Relaxed structures from a DFT study of W on Si's site in SiGe (F-43m)

They can include metastable forms and reference structures, such as a clean host or a free molecule. Learned potentials proposed many of the starting structures, and made any amorphous part.

A periodic cell (Ge128Si127W, net moment 2 μB), relaxed in HSE06:
256
Lattice="-11.1025 11.1025 11.1025 11.1025 -11.1025 11.1025 11.1025 11.1025 -11.1025" pbc="T T T"
Si 9.714 9.715 -9.715
Ge 8.325 8.328 -8.327
Si 9.714 6.94 -6.939
Si 6.938 9.715 -6.94
Ge 8.327 5.55 -5.552
Ge 5.551 8.326 -5.553
Ge 11.102 8.328 -5.55
Ge 8.332 11.102 -5.557
Ge 5.551 13.878 -5.552
Ge 13.879 5.566 -5.536
Si 4.162 4.163 -4.163
Si 9.714 4.164 -4.162
Si 15.266 4.164 -4.161
Si 6.939 6.938 -4.164
Si 12.488 6.948 -4.154
Si 4.164 9.714 -4.166
Si 9.715 9.715 -4.163
Si 6.948 12.492 -4.173
Si 4.163 15.266 -4.165
Ge 2.774 2.775 -2.775
Ge 8.325 2.776 -2.774
Ge 13.878 2.776 -2.775
Ge 5.551 5.55 -2.777
Ge 11.102 5.552 -2.774
Ge 8.328 8.326 -2.776
Ge 5.566 11.101 -2.791
Si 4.159 1.388 -1.384
Si 9.714 1.388 -1.388
Si 15.265 1.388 -1.388
Si 1.387 4.163 -1.388
Si 6.938 4.163 -1.387
Si 12.49 4.163 -1.388
Si 4.164 6.937 -1.389
Si 9.715 6.939 -1.387
Si 6.941 9.714 -1.389
Si 4.183 12.493 -1.408
Ge 2.774 -0.001 0.001
Ge 8.326 0 0
Ge 13.876 0.001 0
Ge 19.429 0 0.001
Ge 0.001 2.776 0.001
Ge 5.55 2.775 0.001
Ge 11.103 2.774 0
Ge 16.653 2.775 0
Ge 8.332 5.546 0
Ge 2.775 5.55 0
Ge 13.877 5.551 0
Ge -0.001 8.323 0
Ge 5.566 8.311 -0.001
Ge 11.102 8.327 0.001
Ge 2.824 11.053 -0.049
Ge 8.327 11.102 0
Ge 5.554 13.878 0
Ge 2.775 16.657 0
Ge -0.001 19.43 0
Si 4.163 -1.388 1.388
Si 9.717 -1.385 1.387
Si 15.262 -1.385 1.389
Si 1.387 1.388 1.388
Si 6.938 1.388 1.388
Si 12.49 1.388 1.388
Si 18.041 1.388 1.388
Si -1.389 4.163 1.388
Si 4.163 4.163 1.388
Si 9.717 4.16 1.389
Si 15.262 4.16 1.387
Si 1.387 6.937 1.388
Si 6.948 6.929 1.39
Si 12.49 6.939 1.388
Si 4.183 9.694 1.391
Si 9.714 9.714 1.388
W 1.387 12.49 1.388
Si 6.94 12.49 1.388
Si 4.183 15.286 1.385
Si 1.387 18.043 1.388
Ge 2.775 -2.775 2.776
Ge 8.332 -2.77 2.776
Ge 13.877 -2.775 2.776
Ge 0.001 -0.001 2.774
Ge 5.55 0 2.775
Ge 11.103 0.001 2.776
Ge 16.653 0 2.776
Ge -2.776 2.775 2.775
Ge 2.774 2.776 2.774
Ge 8.326 2.775 2.776
Ge 13.876 2.774 2.776
Ge 5.551 5.55 2.776
Ge 16.647 5.546 2.776
Ge -0.001 5.55 2.776
Ge 11.102 5.551 2.776
Ge 2.775 8.323 2.776
Ge 8.327 8.326 2.776
Ge -0.05 11.053 2.825
Ge 5.554 11.102 2.776
Ge 2.824 13.927 2.825
Ge -0.001 16.657 2.776
Si 4.164 -4.161 4.164
Si 9.715 -4.164 4.163
Si 15.264 -4.164 4.163
Si 1.387 -1.388 4.164
Si 6.938 -1.387 4.163
Si 12.49 -1.388 4.164
Si -1.385 1.388 4.16
Si 4.159 1.387 4.16
Si 9.714 1.388 4.164
Si 15.265 1.388 4.164
Si -4.164 4.163 4.163
Si 1.387 4.163 4.164
Si 6.938 4.162 4.163
Si 12.49 4.163 4.164
Si -1.389 6.937 4.164
Si 4.163 6.937 4.164
Si 9.715 6.939 4.163
Si -4.167 9.714 4.164
Si 1.39 9.694 4.184
Si 6.94 9.714 4.164
Si -1.409 12.493 4.184
Si 4.183 12.487 4.184
Si -4.166 15.266 4.164
Si 1.384 15.286 4.184
Ge 5.545 2.776 5.546
Ge 8.325 5.552 5.55
Ge 11.101 8.332 5.546
Ge 8.328 -5.55 5.552
Ge 5.552 -2.774 5.552
Ge 11.102 -2.777 5.55
Ge 2.774 0 5.551
Ge 8.325 0 5.55
Ge 13.878 0 5.551
Ge 0 2.775 5.551
Ge 11.101 2.776 5.551
Ge -2.777 5.55 5.552
Ge 2.775 5.55 5.552
Ge 13.878 5.552 5.55
Ge -5.553 8.326 5.552
Ge -0.002 8.311 5.567
Ge 5.55 8.327 5.551
Ge -2.792 11.101 5.567
Ge 2.775 11.102 5.555
Ge 8.328 11.102 5.552
Ge -5.553 13.878 5.552
Ge -0.001 13.878 5.555
Ge 5.566 13.879 5.567
Si 9.715 -6.94 6.939
Si 6.939 -4.163 6.94
Si 12.488 -4.173 6.93
Si 4.162 -1.387 6.939
Si 9.714 -1.388 6.938
Si 1.387 1.388 6.939
Si 6.929 1.386 6.93
Si 12.49 1.388 6.938
Si -1.388 4.163 6.939
Si 4.162 4.162 6.939
Si 9.713 4.164 6.937
Si -4.165 6.938 6.94
Si 1.389 6.929 6.949
Si 6.938 6.94 6.939
Si 12.492 6.948 6.93
Si -6.941 9.715 6.939
Si -1.389 9.714 6.942
Si 4.163 9.714 6.941
Si 9.715 9.715 6.939
Si -4.174 12.492 6.949
Si 1.387 12.49 6.941
Si 6.948 12.488 6.949
Ge 8.332 -8.327 8.333
Ge 5.552 -5.55 8.328
Ge 11.102 -5.553 8.326
Ge 2.775 -2.77 8.333
Ge 8.327 -2.775 8.328
Ge 13.879 -2.791 8.312
Ge -0.001 0.001 8.327
Ge 5.549 0 8.326
Ge 11.101 0 8.323
Ge -2.775 2.776 8.326
Ge 2.775 2.775 8.327
Ge 8.311 2.777 8.312
Ge 13.878 2.776 8.324
Ge -0.001 5.546 8.333
Ge -5.553 5.55 8.328
Ge 5.549 5.552 8.326
Ge 11.101 5.566 8.312
Ge -8.327 8.328 8.326
Ge -2.777 8.326 8.328
Ge 2.775 8.326 8.328
Ge 8.325 8.328 8.326
Ge -5.558 11.102 8.333
Ge -0.001 11.102 8.328
Ge 5.551 11.102 8.328
Si 9.717 -9.716 9.718
Si 6.938 -6.94 9.716
Si 4.162 -4.164 9.716
Si 9.714 -4.165 9.714
Si 1.386 -1.385 9.718
Si 6.937 -1.388 9.714
Si 12.487 -1.408 9.695
Si -1.389 1.388 9.715
Si 4.163 1.388 9.715
Si 9.694 1.385 9.695
Si -4.163 4.164 9.714
Si 1.388 4.16 9.718
Si 6.936 4.164 9.714
Si 12.493 4.183 9.695
Si -6.939 6.941 9.714
Si -1.388 6.939 9.715
Si 4.162 6.939 9.716
Si 9.713 6.941 9.714
Si -9.715 9.715 9.715
Si -4.164 9.715 9.715
Si 1.387 9.714 9.715
Si 6.938 9.715 9.716
Ge 8.325 -5.553 11.102
Ge 5.549 -2.777 11.102
Ge 2.776 0.001 11.104
Ge 8.323 0 11.102
Ge -0.001 2.774 11.104
Ge 5.55 2.776 11.102
Ge 11.053 2.825 11.054
Ge -2.775 5.552 11.102
Ge 2.775 5.551 11.103
Ge 8.311 5.566 11.101
Ge -5.551 8.328 11.102
Ge 0 8.327 11.103
Ge 5.545 8.332 11.102
Si 6.929 -4.173 12.489
Si 4.163 -1.388 12.49
Si 9.694 -1.408 12.488
Si 1.387 1.388 12.49
Si 6.937 1.388 12.49
Si -1.389 4.163 12.49
Si 4.163 4.163 12.491
Si 9.694 4.183 12.493
Si -4.155 6.948 12.489
Si 1.387 6.939 12.49
Si 6.929 6.948 12.492
Ge 2.775 -2.775 13.878
Ge 8.311 -2.791 13.88
Ge -0.001 0.001 13.877
Ge 5.55 0 13.879
Ge -2.776 2.776 13.879
Ge 2.775 2.774 13.877
Ge 8.323 2.776 13.879
Ge -5.537 5.566 13.88
Ge -0.001 5.551 13.878
Ge 5.549 5.552 13.879
Si 4.162 -4.164 15.265
Si 1.388 -1.385 15.263
Si -1.389 1.388 15.266
Si 4.163 1.388 15.266
Si -4.162 4.164 15.267
Si 1.386 4.16 15.263
Ge 2.775 5.545 16.648
Ge 2.775 0 16.654
Ge -0.001 2.775 16.654
Si 1.387 1.388 18.042
Ge 0 0 19.43

A periodic cell (Ge128Si127W, charge -1, net moment 3 μB), relaxed in r2SCAN:
256
Lattice="-11.0935 11.0935 11.0935 11.0935 -11.0935 11.0935 11.0935 11.0935 -11.0935" pbc="T T T"
Si 9.706 9.706 -9.708
Ge 8.323 8.324 -8.318
Ge 11.088 11.089 -8.318
Si 9.708 6.934 -6.932
Si 6.934 9.708 -6.931
Si 12.479 9.705 -6.932
Si 9.704 12.479 -6.931
Ge 8.322 5.547 -5.547
Ge 13.867 5.546 -5.547
Ge 5.546 8.322 -5.546
Ge 11.094 8.32 -5.543
Ge 8.32 11.094 -5.543
Ge 5.546 13.867 -5.547
Si 4.163 4.163 -4.157
Si 6.936 6.937 -4.159
Si 12.479 6.928 -4.16
Si 9.705 9.705 -4.155
Si 6.928 12.479 -4.16
Ge 2.776 2.777 -2.766
Ge 8.322 2.773 -2.773
Ge 13.867 2.773 -2.774
Ge 5.549 5.549 -2.771
Ge 11.088 5.522 -2.798
Ge 16.638 5.547 -2.773
Ge 2.773 8.322 -2.773
Ge 8.318 8.318 -2.768
Ge 5.522 11.088 -2.798
Ge 11.091 11.091 -2.766
Ge 2.773 13.867 -2.774
Ge 5.546 16.638 -2.773
Si 4.163 1.387 -1.382
Si 9.708 1.389 -1.386
Si 1.387 4.163 -1.382
Si 6.937 4.161 -1.383
Si 12.479 4.16 -1.392
Si 18.025 4.16 -1.386
Si 4.161 6.937 -1.384
Si 9.71 6.91 -1.412
Si 15.25 6.933 -1.387
Si 1.388 9.709 -1.385
Si 6.91 9.712 -1.411
Si 12.479 9.696 -1.385
Si 4.16 12.479 -1.391
Si 9.695 12.477 -1.383
Si 6.933 15.25 -1.386
Si 4.159 18.025 -1.386
Ge 2.772 -0.002 0
Ge 8.323 0.002 0.003
Ge 13.866 0 0
Ge 19.413 -0.001 -0.002
Ge -0.002 2.773 0.001
Ge 5.547 2.774 0.002
Ge 11.093 2.777 0
Ge 16.641 2.77 0.001
Ge 2.773 5.547 0.002
Ge 13.869 5.541 0.002
Ge 8.318 5.553 -0.002
Ge 0.001 8.324 0.004
Ge 5.552 8.319 -0.002
Ge 11.074 8.286 -0.035
Ge 2.777 11.094 0.001
Ge 8.288 11.071 -0.032
Ge 0 13.866 0
Ge 5.542 13.868 0.003
Ge 2.77 16.641 0.001
Si 4.16 -1.388 1.387
Si 9.706 -1.388 1.386
Si 15.253 -1.386 1.386
Si 1.377 1.378 1.387
Si 6.934 1.389 1.388
Si 12.479 1.389 1.385
Si 18.027 1.385 1.386
Si 4.142 4.142 1.389
Si -1.388 4.16 1.388
Si 9.705 4.165 1.385
Si 15.255 4.156 1.385
Si 1.388 6.935 1.389
Si 6.91 6.911 1.39
Si 12.479 6.937 1.376
Si -1.388 9.706 1.386
Si 4.165 9.705 1.385
Si 1.388 12.479 1.385
Si 6.937 12.477 1.376
Si -1.387 15.254 1.385
Si 4.156 15.255 1.385
Si 1.384 18.028 1.386
W 9.784 9.78 1.465
Ge 2.773 -2.774 2.773
Ge 13.866 -2.773 2.772
Ge 5.546 0.001 2.773
Ge 11.088 0.002 2.768
Ge 16.64 0 2.774
Ge -2.774 2.773 2.774
Ge 2.76 2.761 2.772
Ge 8.32 2.778 2.773
Ge 13.865 2.775 2.773
Ge 0 5.546 2.774
Ge 5.523 5.523 2.768
Ge 16.637 5.547 2.773
Ge 11.092 5.555 2.771
Ge 2.777 8.32 2.774
Ge 8.285 8.286 2.757
Ge 0.002 11.088 2.768
Ge 5.554 11.091 2.772
Ge -2.773 13.866 2.772
Ge 2.774 13.865 2.773
Ge 0 16.64 2.774
Ge 5.547 16.637 2.773
Si 9.706 -4.161 4.161
Si 15.256 -4.155 4.16
Si 6.934 -1.387 4.158
Si 12.47 -1.386 4.151
Si 4.157 1.386 4.161
Si 9.705 1.389 4.159
Si 15.251 1.387 4.159
Si 1.385 4.157 4.161
Si 6.928 4.161 4.159
Si 12.475 4.165 4.155
Si 18.024 4.161 4.158
Si -1.388 6.934 4.158
Si 4.16 6.929 4.16
Si 9.697 6.937 4.16
Si -4.162 9.706 4.161
Si 1.388 9.705 4.159
Si 6.935 9.696 4.16
Si -1.387 12.471 4.151
Si 4.164 12.476 4.155
Si -4.156 15.256 4.16
Si 1.387 15.251 4.158
Ge 8.318 -5.546 5.548
Ge 5.547 -2.773 5.543
Ge 11.091 -2.773 5.546
Ge 2.772 0 5.548
Ge 8.319 0 5.546
Ge 13.853 -0.001 5.533
Ge -0.001 2.772 5.548
Ge 5.546 2.774 5.547
Ge 11.093 2.775 5.545
Ge -2.773 5.547 5.544
Ge 2.773 5.546 5.547
Ge 8.322 5.542 5.549
Ge 13.864 5.549 5.544
Ge -5.546 8.318 5.548
Ge 0 8.319 5.547
Ge 11.095 8.327 5.54
Ge -2.773 11.091 5.546
Ge 2.774 11.093 5.545
Ge 8.326 11.095 5.54
Ge -0.001 13.853 5.533
Ge 5.549 13.864 5.544
Ge 13.87 -5.54 5.551
Ge 5.54 8.323 5.55
Ge -5.54 13.87 5.55
Si 6.931 -4.159 6.933
Si 12.48 -4.155 6.937
Si 4.162 -1.388 6.929
Si 9.705 -1.386 6.934
Si 15.235 -1.384 6.915
Si 1.382 1.382 6.938
Si 6.931 1.385 6.934
Si 12.479 1.388 6.931
Si -1.389 4.161 6.93
Si 4.157 4.158 6.935
Si 9.705 4.156 6.935
Si 15.251 4.161 6.931
Si -4.16 6.931 6.933
Si 1.384 6.931 6.934
Si 6.933 6.934 6.93
Si 12.476 6.938 6.929
Si -1.387 9.705 6.934
Si 4.155 9.706 6.936
Si 9.709 9.71 6.931
Si -4.156 12.48 6.936
Si 1.387 12.479 6.931
Si 6.938 12.477 6.929
Si -1.385 15.235 6.915
Si 4.161 15.251 6.931
Si 9.704 -6.909 6.958
Si -6.91 9.704 6.958
Ge 8.318 -8.318 8.321
Ge 11.094 -5.531 8.335
Ge 2.776 -2.771 8.314
Ge 8.318 -2.772 8.321
Ge 5.543 0 8.32
Ge 11.094 0 8.32
Ge -2.772 2.775 8.316
Ge 2.771 2.771 8.322
Ge 8.32 2.771 8.321
Ge 0 5.543 8.321
Ge 5.546 5.547 8.318
Ge 11.093 5.547 8.317
Ge -8.319 8.318 8.321
Ge -2.773 8.318 8.321
Ge 2.77 8.32 8.321
Ge 8.321 8.321 8.316
Ge -5.532 11.094 8.335
Ge 0 11.094 8.32
Ge 5.547 11.094 8.318
Si 9.706 -9.706 9.706
Si 9.705 -4.151 9.716
Si 6.93 -1.386 9.707
Si 4.155 1.383 9.712
Si 9.706 1.385 9.707
Si 1.382 4.154 9.712
Si 6.934 4.16 9.705
Si 12.478 4.161 9.705
Si -1.387 6.929 9.707
Si 4.159 6.934 9.705
Si 9.706 6.934 9.703
Si -9.707 9.706 9.705
Si -4.152 9.705 9.715
Si 1.384 9.706 9.708
Si 6.933 9.707 9.704
Si 4.16 12.478 9.705
Ge 8.318 -5.546 11.095
Ge 5.542 -2.772 11.094
Ge 2.766 0 11.1
Ge 8.318 -0.001 11.094
Ge 0 2.765 11.1
Ge 5.547 2.775 11.091
Ge -2.773 5.542 11.095
Ge 2.774 5.547 11.091
Ge 8.321 5.548 11.092
Ge -5.546 8.318 11.095
Ge -0.001 8.318 11.094
Ge 5.547 8.321 11.092
Ge 11.092 8.32 11.092
Si 6.929 -4.159 12.48
Si 4.157 -1.384 12.483
Si 1.427 1.427 12.495
Si 6.932 1.387 12.48
Si -1.384 4.157 12.483
Si 4.183 4.184 12.478
Si -4.16 6.93 12.48
Si 1.387 6.932 12.48
Si 6.942 6.942 12.479
Ge 2.766 -2.767 13.868
Ge 8.318 -2.773 13.866
Ge 5.545 0.002 13.869
Ge -2.767 2.766 13.868
Ge 2.808 2.808 13.87
Ge 0.002 5.545 13.869
Ge 5.561 5.561 13.867
Ge -2.774 8.318 13.866
Ge 0.119 0.12 13.989
Si 4.155 -4.155 15.25
Si -4.156 4.155 15.25
Si 1.427 -1.371 15.295
Si -1.372 1.428 15.296
Si 4.165 1.394 15.261
Si 1.394 4.166 15.261
Si -6.933 6.931 15.251
Ge 2.809 0.003 16.676
Ge 0.002 2.81 16.676
Si 1.394 1.394 18.033
Ge 0.002 0.003 19.412

A periodic cell (Ge128Si127W, charge -1, net moment 3 μB), relaxed in HSE06:
256
Lattice="-11.1025 11.1025 11.1025 11.1025 -11.1025 11.1025 11.1025 11.1025 -11.1025" pbc="T T T"
Si 9.715 9.715 -9.715
Ge 8.332 8.332 -8.325
Ge 11.098 11.099 -8.324
Si 9.716 6.94 -6.937
Si 6.94 9.717 -6.937
Si 12.489 9.713 -6.937
Si 9.712 12.49 -6.937
Ge 13.878 5.551 -5.551
Ge 5.55 13.878 -5.551
Ge 11.102 8.327 -5.547
Ge 8.327 11.103 -5.547
Si 4.165 4.166 -4.161
Si 6.939 6.94 -4.166
Si 12.489 6.935 -4.162
Si 9.713 9.713 -4.157
Si 6.934 12.49 -4.162
Ge 2.778 2.778 -2.769
Ge 13.878 2.776 -2.776
Ge 11.096 5.525 -2.802
Ge 5.552 5.552 -2.774
Ge 16.651 5.552 -2.775
Ge 8.322 8.322 -2.774
Ge 5.524 11.097 -2.802
Ge 11.1 11.101 -2.766
Ge 2.775 13.878 -2.776
Ge 5.551 16.651 -2.775
Si 4.165 1.387 -1.383
Si 9.716 1.389 -1.386
Si 1.386 4.166 -1.383
Si 6.94 4.161 -1.387
Si 12.489 4.164 -1.392
Si 18.039 4.163 -1.387
Si 4.161 6.94 -1.387
Si 9.715 6.909 -1.418
Si 15.261 6.939 -1.387
Si 1.389 9.717 -1.386
Si 6.908 9.716 -1.418
Si 12.481 9.699 -1.381
Si 4.164 12.49 -1.392
Si 9.699 12.481 -1.381
Si 6.939 15.262 -1.387
Si 4.162 18.04 -1.387
Ge 2.774 -0.002 0.001
Ge 8.332 0.002 0.006
Ge 13.877 0.001 0
Ge 19.429 -0.001 -0.002
Ge 5.55 2.774 0.002
Ge 11.102 2.78 0.001
Ge 16.654 2.773 0.001
Ge 13.878 5.549 0.004
Ge 2.774 5.55 0.002
Ge 8.322 5.553 -0.004
Ge 0.001 8.332 0.006
Ge 5.553 8.322 -0.004
Ge 11.063 8.293 -0.034
Ge 2.779 11.103 0.001
Ge 8.293 11.063 -0.033
Ge 0 13.878 0
Ge 5.548 13.879 0.004
Ge 2.773 16.655 0.001
Si 4.163 -1.389 1.389
Si 9.715 -1.389 1.389
Si 15.266 -1.387 1.387
Si 1.379 1.379 1.388
Si 6.94 1.389 1.39
Si 12.489 1.39 1.386
Si 18.042 1.386 1.388
Si 4.144 4.144 1.39
Si -1.39 4.164 1.389
Si 9.713 4.169 1.386
Si 15.266 4.161 1.386
Si 1.389 6.94 1.39
Si 6.909 6.909 1.389
Si 12.481 6.946 1.372
Si -1.389 9.715 1.389
Si 4.169 9.713 1.386
Si 1.39 12.49 1.386
Si 6.945 12.481 1.372
Si -1.388 15.266 1.387
Si 4.16 15.267 1.386
Si 1.386 18.043 1.388
W 9.816 9.817 1.49
Ge 8.293 8.294 2.737
Ge 2.775 -2.776 2.777
Ge 13.877 -2.775 2.774
Ge 5.551 0 2.776
Ge 11.098 0.002 2.772
Ge 16.653 0 2.776
Ge -2.777 2.775 2.777
Ge 2.762 2.762 2.776
Ge 8.327 2.78 2.776
Ge 13.876 2.778 2.776
Ge 5.525 5.525 2.77
Ge 0 5.551 2.776
Ge 11.1 5.561 2.774
Ge 16.65 5.552 2.777
Ge 2.779 8.327 2.776
Ge 13.867 8.333 2.774
Ge 0.002 11.098 2.772
Ge 5.56 11.101 2.774
Ge 2.777 13.877 2.776
Ge 8.332 13.867 2.774
Ge 0 16.654 2.776
Ge 5.552 16.65 2.777
Si 9.713 -4.165 4.164
Si 15.268 -4.159 4.163
Si 6.94 -1.388 4.162
Si 12.481 -1.388 4.155
Si 4.161 1.386 4.165
Si 9.712 1.39 4.163
Si 15.263 1.389 4.162
Si 1.385 4.161 4.165
Si 6.934 4.165 4.163
Si 12.485 4.169 4.159
Si -1.389 6.94 4.162
Si 4.164 6.935 4.163
Si 9.699 6.946 4.155
Si -4.166 9.714 4.164
Si 1.39 9.713 4.163
Si 6.945 9.699 4.155
Si -1.388 12.481 4.155
Si 4.168 12.485 4.159
Si -4.16 15.268 4.163
Si 1.389 15.264 4.162
Ge 5.551 -2.775 5.549
Ge 13.864 0 5.538
Ge -2.776 5.552 5.549
Ge 13.875 5.554 5.549
Ge 11.1 8.333 5.541
Ge 8.332 11.101 5.541
Ge 0 13.864 5.538
Ge 5.553 13.875 5.549
Ge 8.324 -5.551 5.553
Ge 13.88 -5.545 5.554
Ge 11.1 -2.775 5.551
Ge 16.652 -2.774 5.55
Ge 2.774 0 5.554
Ge 8.326 0.001 5.551
Ge 0 2.774 5.554
Ge 5.55 2.776 5.552
Ge 11.102 2.778 5.55
Ge 8.33 5.549 5.552
Ge 2.775 5.551 5.552
Ge -5.552 8.325 5.553
Ge 0 8.326 5.551
Ge 5.548 8.331 5.552
Ge -2.776 11.1 5.551
Ge 2.777 11.103 5.55
Ge -5.546 13.881 5.554
Ge -2.775 16.653 5.55
Si 6.937 -4.163 6.939
Si 12.489 -4.159 6.942
Si 4.164 -1.39 6.936
Si 9.713 -1.387 6.94
Si 15.246 -1.386 6.92
Si 1.382 1.383 6.945
Si 6.936 1.386 6.941
Si 12.488 1.389 6.937
Si -1.39 4.165 6.936
Si 4.161 4.161 6.941
Si 9.712 4.161 6.94
Si 15.263 4.165 6.937
Si -4.164 6.937 6.939
Si 1.386 6.937 6.941
Si 6.939 6.939 6.935
Si 12.485 6.945 6.933
Si -1.388 9.713 6.94
Si 4.16 9.713 6.94
Si 9.717 9.717 6.935
Si -4.16 12.489 6.942
Si 1.389 12.488 6.937
Si 6.944 12.486 6.933
Si -1.387 15.246 6.92
Si 4.165 15.264 6.937
Si 9.713 -6.91 6.968
Si -6.911 9.714 6.968
Ge 8.324 -8.325 8.327
Ge 11.102 -5.533 8.346
Ge 2.776 -2.772 8.324
Ge 8.324 -2.774 8.328
Ge 13.876 -2.774 8.326
Ge 5.547 0.001 8.328
Ge 11.102 0 8.327
Ge -2.772 2.776 8.324
Ge 2.772 2.773 8.329
Ge 8.327 2.773 8.328
Ge 0 5.548 8.328
Ge 5.551 5.552 8.325
Ge 11.103 5.552 8.324
Ge -8.326 8.325 8.327
Ge -2.775 8.325 8.328
Ge 2.773 8.328 8.328
Ge 8.328 8.328 8.322
Ge -5.533 11.103 8.346
Ge 0 11.103 8.327
Ge 5.552 11.103 8.324
Ge -2.775 13.877 8.326
Si 9.714 -9.714 9.713
Si 9.712 -4.152 9.727
Si 6.935 -1.388 9.716
Si 4.156 1.383 9.721
Si 9.714 1.386 9.716
Si 1.382 4.157 9.72
Si 6.939 4.163 9.713
Si 12.488 4.165 9.713
Si -1.388 6.935 9.716
Si 4.162 6.939 9.713
Si 9.714 6.94 9.711
Si -9.715 9.714 9.713
Si -4.153 9.713 9.726
Si 1.386 9.714 9.716
Si 6.939 9.715 9.711
Si 4.164 12.489 9.713
Ge 11.1 -8.328 11.103
Ge 8.324 -5.55 11.104
Ge 5.546 -2.774 11.104
Ge 2.764 -0.002 11.109
Ge 8.324 -0.001 11.103
Ge -0.003 2.765 11.109
Ge 5.55 2.777 11.101
Ge -2.775 5.546 11.104
Ge 2.777 5.551 11.101
Ge 8.328 5.552 11.101
Ge -5.551 8.325 11.104
Ge -0.001 8.325 11.103
Ge 5.552 8.328 11.101
Ge 11.101 8.327 11.101
Si 6.935 -4.163 12.491
Si 4.159 -1.385 12.493
Si 1.435 1.436 12.506
Si 6.937 1.388 12.49
Si -1.386 4.159 12.493
Si 4.191 4.192 12.49
Si -4.163 6.935 12.491
Si 1.388 6.937 12.49
Si 6.95 6.95 12.489
Ge 8.324 -2.775 13.878
Ge 5.549 0.002 13.88
Ge 2.816 2.816 13.88
Ge 8.327 2.775 13.876
Ge 0.001 5.55 13.88
Ge 5.569 5.57 13.878
Ge -2.776 8.325 13.878
Ge 0.147 0.148 14.028
Si 6.936 -6.938 15.265
Si 4.156 -4.158 15.261
Si 1.436 -1.373 15.315
Si -1.374 1.436 15.315
Si 4.168 1.394 15.273
Si -4.159 4.157 15.261
Si 1.394 4.169 15.273
Si -6.938 6.937 15.265
Ge 2.816 0.001 16.695
Ge 0 2.817 16.695
Si 1.394 1.394 18.047
Ge 0.001 0.002 19.428
